Computed values

Compound	Symmetry	Functional	Result
RaSr2O3	P-3m1	HSE06	theoretical direct gap E_g^dir 4.00 eV; theoretical band gap in the presence of spin-orbit coupling 3.88 eV; theoretical minimum direct band gap with spin-orbit coupling 3.88 eV
LaAs5	P2_1/m	r2SCAN shifted to the HSE06 gap	theoretical absorption threshold measured from the band-gap energy 0.42 eV; energy at which direct absorption first reaches 10 per micrometre 1.34 eV; α at 589 nm (direct transitions only) 26 per μm; ideal solar conversion efficiency of a 0.5 micron thick PV cell without phonon-assisted absorption 9.5 %